DFT results

## amorphous Se-Ge-Te (24 at.% Ge and 21 at.% Te, balance Se)
r2SCAN+rVV10 results
remark: a learned potential made the glass
density: 4.544 g/cm³
E-modulus: 15.7 GPa
average coordination number Z: 2.49
mean bond length ⟨d⟩: 2.452 Å
ΔEf: -0.116 eV atom⁻¹

## amorphous La56Zr33Sc11 oxide
r2SCAN results
remark: a learned potential made the glass
static dielectric constant ε0: 23.2

## amorphous Se-As (36 at.% As, balance Se)
r2SCAN with HSE06's shift results
remark: a learned potential made the glass; this method failed a lab check: Tauc gap, between like materials
calculated band gap energy by the Tauc method: 1.55 eV

## amorphous Al50La26Sc12Si12 oxide
HSE06 results
remark: a learned potential made the glass
calculated Eg (with band tails): 5.45 eV

## amorphous SiAlON (27.2 at.% Si, 10 at.% Al, 49.6 at.% O and 13.2 at.% N)
r2SCAN with HSE06's shift results
remark: a learned potential made the glass
calculated band gap energy by the Tauc method: 5.71 eV
RI at 633 nm: 1.641

## amorphous zinc tin zirconium oxide (Zn0.41Sn0.4Zr0.19O1.59)
r2SCAN+rVV10 results
remark: a learned potential made the glass
density: 6.069 g/cm³
E-modulus: 117 GPa
average number of nearest neighbors per cation: 5.33
mean bond length ⟨d⟩: 2.060 Å
ΔEf: -2.10 eV atom⁻¹

## amorphous Ge-Se-As (31 at.% Se and 25 at.% As, balance Ge)
r2SCAN results
remark: a learned potential made the glass
static dielectric constant ε0: 20.9

## amorphous Ge-Se-S-As (27 at.% Se, 24 at.% S and 22 at.% As, balance Ge)
r2SCAN with HSE06's shift results
remark: a learned potential made the glass
RI at 1550 nm: 2.758

## amorphous As-Se-S-Ge (30 at.% Se, 17 at.% S and 16 at.% Ge, balance As)
r2SCAN with HSE06's shift results
remark: a learned potential made the glass; this method failed a lab check: Tauc gap, between like materials
calculated band gap energy by the Tauc method: 1.54 eV

## amorphous Al52Si27Nb13Ta8 oxide
r2SCAN with HSE06's shift results
remark: a learned potential made the glass
calculated band gap energy by the Tauc method: 4.61 eV
RI at 633 nm: 1.729

## amorphous gallium indium hafnium oxide (Ga0.4In0.31Hf0.29O1.645)
r2SCAN+rVV10 results
remark: a learned potential made the glass
density: 7.038 g/cm³
E-modulus: 117 GPa
average number of nearest neighbors per cation: 5.39
mean bond length ⟨d⟩: 2.046 Å
ΔEf: -2.48 eV atom⁻¹

## amorphous Se-Te-Ge (25 at.% Te and 20 at.% Ge, balance Se)
r2SCAN results
remark: a learned potential made the glass
static dielectric constant ε0: 13.5